First-principles data

Compound	Functional	Remark	Result
the gas-phase reaction HfCl3(OMe) → HfCl2(OMe) + Cl	PBE0-D3(BJ)	not checked against measurements	bond dissociation enthalpy at 298 K 505.2 kJ/mol; reaction entropy at 298 K and 1 bar 155 J/(mol K)
the gas-phase reaction Te(OiPr)2 → Te(OiPr) + OiPr	CCSD(T)//PBE0-D3(BJ)	not checked against measurements	bond dissociation enthalpy at 298 K 251.5 kJ/mol